Computed values

| formula | case | method | remark | theoretical change in the band gap on doping (between the host-like band edges) [eV] |
|---|---|---|---|---|
| GaAs (F-43m) with Sb replacing 1.56% of the As atoms (3.4×10²⁰ cm⁻³) | regularly spaced neutral dopants, constrained to the pristine r2SCAN cell, no SO coupling | DFT (r2SCAN) | the same calculation in HSE06 missed its lab check | -0.004 |
| In2O3:B (Ia-3, 6.25% of In sites, [B] = 1.9×10²¹ cm⁻³) | periodic neutral impurity centers of point group 1, first coordination shell of 6 O, pristine r2SCAN lattice vectors, non-SOC calculation | TASK on r2SCAN geometries | the same calculation in HSE06 missed its lab check; another form is close in energy, and other methods may prefer it; other states lie between the host-like edges | 0.029 |
| Mg-doped SiGe (F-43m, 6.25% of Ge sites substituted, 1.5×10²¹ cm⁻³) | ordered alloy, periodic dopants in charge state q = 0, undoped lattice parameters from r2SCAN, w/o SOC | TASK on r2SCAN geometries | the same calculation in HSE06 missed its lab check | -0.318 |
| cubic SrTiO3:Ce (Pm-3m) with Ce_Ti on 3.7% of Ti sites, 6.2×10²⁰ cm⁻³ | regularly spaced neutral dopants, constrained to the pristine r2SCAN cell, no SO coupling | DFT (r2SCAN) | the same calculation in HSE06 missed its lab check; forms that distort the whole host were lower | 0.052 |
| MgZnO2 (Pmc21) with Ce on 3.12% of the Zn sites (6.6×10²⁰ cm⁻³) | ordered alloy, periodic array of neutral dopants, at the undoped r2SCAN lattice, no spin-orbit coupling | LAK on r2SCAN geometries | the same calculation in HSE06 missed its lab check | 0.028 |
| AlP (F-43m) with O replacing 1.56% of the P atoms (3.8×10²⁰ cm⁻³) | ordered neutral dopants, r2SCAN lattice parameters of the pristine host, site symmetry 3m, spin-orbit coupling neglected | TASK on r2SCAN geometries | not checked against measurements; other states lie between the host-like edges | 0.024 |
| I-substituted SnO2 (P42/mnm, 1.04% of the O sublattice, dopant concentration 5.7×10²⁰ cm⁻³) | q = 0 dopants in a periodic supercell, undoped-host r2SCAN lattice parameters, site symmetry Cs, scalar-relativistic | TASK on r2SCAN geometries | the same calculation in HSE06 missed its lab check; another form is close in energy, and other methods may prefer it | 0.049 |
| AlSb (F-43m) with C replacing 1.56% of the Al atoms (2.7×10²⁰ cm⁻³) | without spin-orbit coupling, r2SCAN+rVV10 cell size and shape kept as before doping, periodically spaced neutral dopants | TASK on r2SCAN geometries | not checked against measurements | -0.045 |
| InSb (F-43m) with Si replacing 6.25% of the Sb atoms (9.0×10²⁰ cm⁻³) | without spin-orbit coupling, r2SCAN+rVV10 cell size and shape kept as before doping, periodically spaced neutral dopants | LAK on r2SCAN geometries | the same calculation in HSE06 missed its lab check | 0.000 |
| wurtzite CdS (P63mc) with Ga on 2.78% of the Cd sites (5.5×10²⁰ cm⁻³) | periodic array of neutral dopants, at the undoped r2SCAN+rVV10 lattice, no spin-orbit coupling | LAK on r2SCAN geometries | the same calculation in HSE06 missed its lab check | -0.068 |
| InSb (F-43m) with Se on 1.56% of the Sb sites (2.3×10²⁰ cm⁻³) | periodic array of neutral dopants, at the undoped r2SCAN+rVV10 lattice, no spin-orbit coupling | TASK on r2SCAN geometries | the same calculation in HSE06 missed its lab check | -0.066 |
| Si:O (Fd-3m, 3.12 at.% substitutional, N_O = 1.5×10²¹ cm⁻³) | periodically repeated neutral impurities of C2v symmetry, r2SCAN lattice of the pure host, spin-orbit coupling not included | DFT (r2SCAN) | not checked against measurements; the host is distorted throughout the cell; other states lie between the host-like edges | 0.182 |
| cubic BN (F-43m) with O on 6.25% of the N sites (5.3×10²¹ cm⁻³) | periodic array of neutral dopants, at the undoped r2SCAN lattice, no spin-orbit coupling | TASK on r2SCAN geometries | the same calculation in HSE06 missed its lab check | 0.026 |
| titanium-doped GeO2 in the rutile (P42/mnm) structure (Ti on 6.25% of Ge sites, 2.2×10²¹ Ti atoms per cm³) | regularly spaced neutral dopants, constrained to the pristine r2SCAN cell, no SO coupling | HSE06 on r2SCAN geometries | this method missed its lab check | 0.258 |
| InGaZnO4 (R3m) containing 1.4×10²¹ cm⁻³ of Sc_In defects (11.1% of In sites) | Ga and Zn ordered into separate layers, periodic impurities in the neutral charge state, lattice vectors from r2SCAN before doping, SOC off | TASK on r2SCAN geometries | the same calculation in HSE06 missed its lab check | 0.128 |
| β-Ga2O3 (C2/m) containing Nb_Ga defects at 6.3×10²⁰ cm⁻³ (1.67% of all Ga sites) | neutral dopants periodically arranged on Cs sites with 6-fold oxygen coordination, undoped lattice constants from r2SCAN, SOC omitted | DFT (r2SCAN) | the same calculation in HSE06 missed its lab check; dopant states pin the Fermi level, so the carrier count is an estimate | 0.056 |
| CdTe (F-43m) with I replacing 1.56% of the Te atoms (2.3×10²⁰ cm⁻³) | without spin-orbit coupling, r2SCAN+rVV10 cell size and shape kept as before doping, periodically spaced neutral dopants | LAK on r2SCAN geometries | the same calculation in HSE06 missed its lab check | -0.008 |
| Si-substituted AlN (P63mc, Al-site dopant fraction 1.39%, dopant density 6.7×10²⁰ cm⁻³) | q = 0 dopants in a periodic supercell, undoped-host r2SCAN lattice parameters, site symmetry Cs, scalar-relativistic | TASK on r2SCAN geometries | not checked against measurements; another form is close in energy, and other methods may prefer it; other states lie between the host-like edges | -0.001 |
| GaP (F-43m) with Si on 6.25% of the P sites (1.5×10²¹ cm⁻³) | periodic array of neutral dopants, at the undoped r2SCAN lattice, no spin-orbit coupling | LAK on r2SCAN geometries | the same calculation in HSE06 missed its lab check | -0.205 |
| diamond (space group Fd-3m) doped with 3.12 at.% substitutional arsenic on carbon sites (5.5×10²¹ atoms/cm³) | regularly spaced neutral dopants, constrained to the pristine r2SCAN cell, no SO coupling | LAK on r2SCAN geometries | the same calculation in HSE06 missed its lab check | -0.384 |
| cubic ZnS:Cl (F-43m) with Cl_S on 3.12% of S sites, 8.0×10²⁰ cm⁻³ | regularly spaced neutral dopants, constrained to the pristine r2SCAN cell, no SO coupling | TASK on r2SCAN geometries | the same calculation in HSE06 missed its lab check | -0.060 |